| formula | system | functional | remark | segregation energy at the most favourable site relative to the corresponding bulk RuAl site, negative if bound [eV] |
|---|---|---|---|---|
| interstitial C at the Σ3 (112)[1-10] symmetric tilt grain boundary in CsCl-type RuAl | with 1.15 solute atoms per square nanometre | RPBE | not checked against measurements | -1.31 |